α-cristobalite SiO2(101) surface with 4.9 single silanol groups per nm², band of the Si-O stretch of OH bonded to Si (the lower in wavenumber of 2 such; one mode per cell) at the reacting site after the step O-H* + Hf(MeCp)2Me(OMe) → O-Hf(MeCp)2(OMe)* + CH4, 1.6 nm² cell
functional: r2SCAN+rVV10
remark: the product may have lower forms
mean length of the stretching bonds: 1.621 Å
Cartesian force constant between the bond's two atoms (along the bond): 27.1 eV/Å²
share of the named motion in the band: 79 %